Calculated properties

We ran r2SCAN+rVV10 on LiLa₂ReO₆ (P2₁/c, No. 14) and found that its density ρ is 7.66 g/cc, its E_compound − E_competing phases is 23 meV atom⁻¹ and its cohesive energy is 6.43 eV per atom.

We ran vdW-DF3-opt2 on Ta₅Se₂ (I4/mmm, No. 139) and found that its sliding energy barrier is 8.33 meV/Å^2 and its sliding barrier ΔE_slide (larger value if there are two inequivalent gaps) is 8.33 meV/Å^2.

When ScTaC2 (R-3m) is calculated with r2SCAN+rVV10, the modulus of elasticity in shear is 191 GPa and the modulus of elasticity is 457 GPa.

When maldonite (Au₂Bi) is calculated with r2SCAN+rVV10, the modulus of elasticity in shear is 27 GPa and the modulus of elasticity is 74 GPa.